Computed values

[DFT-r2SCAN] Ca2Cu6P5 (space group I4/mmm): unscreened free-electron (Drude) plasma energy = 3.11 eV, smallest principal Drude plasma energy ħω_p = 2.38 eV, first (lowest) plasmon energy = 17.65 eV, solar absorptance at zero transmittance = 58 %, fraction of daylight transmitted by a 10-nm-thick film = 33 %, hyperbolic window width = 0.00 eV
[DFT-r2SCAN] SrAu6Sn2 (space group No. 123): unscreened free-electron (Drude) plasma energy = 4.99 eV, smallest principal Drude plasma energy ħω_p = 4.47 eV, first (lowest) plasmon energy = 10.55 eV, solar absorptance at zero transmittance = 35 %, fraction of daylight transmitted by a 10-nm-thick film = 19 %, hyperbolic window width = 0.00 eV
[DFT-r2SCAN] Y3S4 (space group No. 12): unscreened free-electron (Drude) plasma energy = 3.14 eV, smallest principal Drude plasma energy ħω_p = 2.63 eV, first (lowest) plasmon energy = 1.65 eV, transparency window width above the plasmon energy = 1.76 eV, solar absorptance at zero transmittance = 69 %, fraction of daylight transmitted by a 10-nm-thick film = 92 %
[DFT-r2SCAN] Mg2RhIn5 (space group No. 63): unscreened free-electron (Drude) plasma energy = 5.10 eV, smallest principal Drude plasma energy ħω_p = 4.13 eV, first (lowest) plasmon energy = 12.14 eV, plasmonic figure of merit −ε′/ε″ at 633 nm = 0.76, solar absorptance at zero transmittance = 24 %, fraction of daylight transmitted by a 10-nm-thick film = 15 %
[DFT-r2SCAN] Zr4TiGa3 (space group No. 25): unscreened free-electron (Drude) plasma energy = 2.95 eV, smallest principal Drude plasma energy ħω_p = 1.73 eV, first (lowest) plasmon energy = 16.12 eV, solar absorptance at zero transmittance = 45 %, fraction of daylight transmitted by a 10-nm-thick film = 25 %, hyperbolic window width = 0.00 eV
[DFT-r2SCAN] Pt2Ge (space group No. 62): unscreened free-electron (Drude) plasma energy = 4.57 eV, smallest principal Drude plasma energy ħω_p = 4.30 eV, first (lowest) plasmon energy = 15.81 eV, solar absorptance at zero transmittance = 44 %, fraction of daylight transmitted by a 10-nm-thick film = 19 %, hyperbolic window width = 0.00 eV
[DFT-r2SCAN] V4GeAsN2 (space group No. 187): unscreened free-electron (Drude) plasma energy = 3.35 eV, smallest principal Drude plasma energy ħω_p = 2.97 eV, first (lowest) plasmon energy = 17.97 eV, plasmonic figure of merit −ε′/ε″ at 633 nm = 0.14, solar absorptance at zero transmittance = 41 %, fraction of daylight transmitted by a 10-nm-thick film = 23 %
[DFT-r2SCAN] Hf5N4 (space group I4/m): unscreened free-electron (Drude) plasma energy = 3.90 eV, smallest principal Drude plasma energy ħω_p = 2.94 eV, first (lowest) plasmon energy = 19.43 eV, plasmonic figure of merit −ε′/ε″ at 633 nm = 0.03, solar absorptance at zero transmittance = 38 %, fraction of daylight transmitted by a 10-nm-thick film = 20 %
[DFT-r2SCAN] Y5Ag2Ga2 (space group No. 64): unscreened free-electron (Drude) plasma energy = 2.14 eV, smallest principal Drude plasma energy ħω_p = 1.65 eV, first (lowest) plasmon energy = 12.65 eV, plasmonic figure of merit −ε′/ε″ at 633 nm = 0.33, solar absorptance at zero transmittance = 44 %, fraction of daylight transmitted by a 10-nm-thick film = 37 %
[DFT-r2SCAN] SrAu3Ge (space group No. 107): unscreened free-electron (Drude) plasma energy = 4.52 eV, first (lowest) plasmon energy = 10.42 eV, plasmonic figure of merit −ε′/ε″ at 633 nm = 0.46, solar absorptance at zero transmittance = 39 %, fraction of daylight transmitted by a 10-nm-thick film = 25 %, hyperbolic window width = 0.00 eV
[DFT-r2SCAN] Zr2PdPtCu2In2 (space group No. 115): unscreened free-electron (Drude) plasma energy = 3.44 eV, smallest principal Drude plasma energy ħω_p = 3.36 eV, first (lowest) plasmon energy = 13.34 eV, solar absorptance at zero transmittance = 49 %, fraction of daylight transmitted by a 10-nm-thick film = 32 %, hyperbolic window width = 0.00 eV
[DFT-r2SCAN] La4Ag3Au2 (space group No. 164): unscreened free-electron (Drude) plasma energy = 3.23 eV, smallest principal Drude plasma energy ħω_p = 2.69 eV, first (lowest) plasmon energy = 10.76 eV, plasmonic figure of merit −ε′/ε″ at 633 nm = 0.67, solar absorptance at zero transmittance = 38 %, fraction of daylight transmitted by a 10-nm-thick film = 35 %